Computed values

| crystal | case | theory | remark | C_Q (e²qQ/h) of ¹⁷O [MHz] | asymmetry η_Q of the quadrupole coupling tensor |
|---|---|---|---|---|---|
| amorphous-phase InGaZnO4 | O atom (bonded to 2 Ga and 1 Zn; 2.94 Å from the defect) at an O vacancy (charge 0; the missing O was bonded to 1 Ga and 2 Zn; nearest metals Zn at 1.6 Å, Ga at 1.7 Å, Zn at 1.8 Å, Zn at 2.7 Å and Zn at 3.3 Å) | DFT (r2SCAN) | such values missed their lab check; a learned potential made the glass | 4.56 | 0.80 |